First-principles data

HgF [I4/mmm, #139] / revPBE / a 4.209 angstrom / length of lattice vector c 10.857 angstrom [measured: a = 3.67, c = 10.9 Å (D3_1 type)]
wolframite InTaO4 [P2/c, #13] / rVV10 / shear modulus of a randomly oriented polycrystal 67.7 GPa / effective isotropic Young modulus Y 179 GPa / aggregate Poisson's ratio 0.323 / C11 238 GPa / C12 141 GPa / C13 138 GPa